## non-crystalline SiO2 with 4.1 surface OH per nm², reaction O-H* + SiH3(NEt2) → O-SiH3* + HNEt2 (first ligand exchange), surface cell area 1.45 nm²
RPBE//r2SCAN+rVV10 results
remark: r2SCAN+rVV10 missed its lab check on barriers; one patch of a glass that a learned potential made
activation barrier (largest rise from a minimum to a saddle): 0.60 eV